Ba4Pd8PN3Sb4 in I4mm by GGA-PBEsol (remark: doubtful: the cell and its end members may not have kept one structure) → energy of mixing from BaPd2PSb and BaPd2NSb in the P4mm structure 29.04 meV/atom